First-principles data

r²SCAN+U predicts that FeO11P3 (C2/c, monoclinic) has a NN O–O separation of 1.45 Å, a minimum phosphorus–oxygen bond distance d_min of 1.48 Å and a minimum iron–oxygen bond distance d_min of 1.99 Å.

r2SCAN meta-GGA predicts that Co2Ta9S6 (P-62m) has a minimum tantalum–sulfur bond distance d_min of 2.41 Å and a minimum cobalt–tantalum bond distance d_min of 2.48 Å.

r2SCAN meta-GGA gives B6CaO18SnSr6 (R-3, rhombohedral) a minimum boron–oxygen bond distance d_min of 1.36 Å, a minimum tin–oxygen bond distance d_min of 2.05 Å, a minimum calcium–oxygen bond distance d_min of 2.36 Å and a minimum strontium–oxygen bond distance d_min of 2.50 Å.

r2SCAN meta-GGA gives wurtz-stannite Cu2HgSe4Si a minimum silicon–selenium bond distance d_min of 2.30 Å, a minimum copper–selenium bond distance d_min of 2.40 Å and a minimum mercury–selenium bond distance d_min of 2.67 Å.

r²SCAN+rVV10 predicts that IrPtSr6 (Amm2, orthorhombic) has a minimum strontium–iridium bond distance d_min of 3.00 Å and a minimum strontium–platinum bond distance d_min of 3.05 Å.

r2SCAN meta-GGA gives O6PbPuTi (P-31c, trigonal) a minimum titanium–oxygen bond distance d_min of 1.97 Å, a minimum plutonium–oxygen bond distance d_min of 2.06 Å and a minimum lead–oxygen bond distance d_min of 2.56 Å.

r²SCAN+rVV10 gives C16H12N2O8 (P-1, triclinic) a minimum carbon–hydrogen bond distance d_min of 1.08 Å, a minimum carbon–oxygen bond distance d_min of 1.21 Å, a minimum oxygen–nitrogen bond distance d_min of 1.23 Å and a NN C–C separation of 1.38 Å.

r2SCAN meta-GGA predicts that monoclinic copper difluoride has a minimum copper–fluorine bond distance d_min of 1.90 Å.